Computed values

Compound & Symmetry & Case & Method & Result \\
\hline
Pd4In3Sn2Sb & P3m1 & - & r2SCAN meta-GGA & unit-cell parameter a 4.284 Å; lattice constant c 13.45 Å; density 8.774 g/cc; avg. NN distance rNN 2.732 Å \\
Ba2AuN & Cmcm & - & DFT (PBEsol) & relative energy E_rel (reference: R-3m structure) -9.16 meV/atom \\
CrRh & Amm2 & - & r2SCAN meta-GGA & electronic DOS in a window of about ±0.4 eV centered on the Fermi energy 0.833 states/eV per atom; arithmetic mean of the Voigt and Reuss shear moduli 114.4 GPa; VRH Young's modulus 301.7 GPa; Poisson's ratio (Hill) 0.318; polycrystalline longitudinal sound velocity 6.500 km s⁻¹; transverse acoustic velocity vT in polycrystalline form 3.355 km s⁻¹ \\
Fe3Ir & P4/mmm & +1.2% biaxial strain in the (001) plane & DFT (PBEsol) & electronic DOS in a window of about ±0.2 eV centered on the Fermi energy 0.757 states/eV per atom; average band velocity magnitude at EF 3.173 10⁵ m/s; spin polarization near the Fermi level -5.95 %; max. atomic spin moment ms 2.700 μ_B; energy relative to the unstrained structure 2.781 meV/atom; average of the two in-plane principal stresses (tension taken as positive) 3.208 GPa \\
AlW7 & P4/mmm & - & TPSS & V/N 15.6 Å³/atom \\
B20 PtAl & P2_13 & -2.4% uniaxial strain along [001], other dimensions held & HSE06 hybrid DFT & electronic DOS in a window of about ±0.2 eV centered on the Fermi energy 0.144 states/eV per atom; energy relative to the unstrained structure 8.759 meV/atom; uniaxial stress (tension positive) -8.537 GPa \\
Li2SiWO6 & R-3 & R-3 order with 100% unlike pairs & r2SCAN meta-GGA & density 5.475 g/cc; avg. NN distance rNN 1.852 Å; unit-cell parameter a 4.898 Å; lattice constant c 28.19 Å \\
ScGaInBN4 & Pm & - & r2SCAN meta-GGA & mean bond length between the B site and its 4 nearest neighbours 1.712 Å \\
Y2TeS & P6_3/mmc & - & HSE06 hybrid DFT & V/N 24.6 Å³/atom \\
MoMn2Al5 & I4/mmm & -1.5% uniaxial strain along [100] & r2SCAN meta-GGA & electronic DOS in a window of about ±0.2 eV centered on the Fermi energy 0.439 states/eV per atom; spin polarization near the Fermi level 18.49 %; max. atomic spin moment ms 2.790 μ_B; energy relative to the unstrained structure 1.392 meV/atom; uniaxial stress (tension positive) -2.086 GPa \\
BeCuGaSe3 & P1 & Cm order with 71% unlike pairs & HSE06 hybrid DFT & calculated bandgap energy 1.79 eV \\
nitrogen & C2/m & - & HLE16 & electron effective mass m* 3.13 m_0 \\
Na2BeSnP2 & P3m1 & on the lattice of Na2BeGeP2 & SevenNet-l3i5 (machine-learned potential) & arithmetic mean of the Voigt and Reuss shear moduli 23.99 GPa; VRH Young's modulus 63.85 GPa; elastic stiffness coefficient c11 140.5 GPa; elastic stiffness coefficient c12 69.25 GPa; elastic stiffness coefficient c13 30.50 GPa; elastic stiffness coefficient c33 73.07 GPa \\
CdZrN2 & P3m1 & - & PET-MAD-S 1.6 (machine-learned potential) & enthalpy of formation -0.95 eV atom⁻¹ \\
MgCdZnSe3 & P63mc & - & r2SCAN meta-GGA & strong-absorption edge at α = 10 × 10⁴ cm⁻¹ 3.183 eV; optical reflectivity at a wavelength of 589 nm 19.60 %; index of refraction at 589 nm 2.576; extinction coefficient at 589 nm 0.165; index of refraction at 193 nm 2.382; extinction coefficient at 193 nm 1.611 \\
Sc3Ga2Al3P8 & Cmm2 & -0.8% biaxial strain in the (001) plane & HSE06 hybrid DFT & calculated bandgap energy 1.62 eV \\